| formula | case | theory | remark | initial-state Zn 1s core-level binding energy shift relative to the Zn average in the defect-free film [eV] | Zn 1s binding energy shift without final-state effects, relative to the same atom in the absence of the defect [eV] |
|---|---|---|---|---|---|
| amorphous InGaZnO4 | Zn atom (bonded to 4 O; 3.87 Å from the defect) at an O vacancy holding two H (charge 0; as two H on metals; the missing O was bonded to 3 In and 1 Zn; nearest metals In at 1.8 Å, Zn at 2.0 Å, In at 2.2 Å, In at 2.6 Å and Ga at 3.5 Å) | r2SCAN meta-GGA | not checked against measurements; a learned potential made the glass; includes a lasting rearrangement of the glass; with the core hole its sign may differ | 0.12 | -0.09 |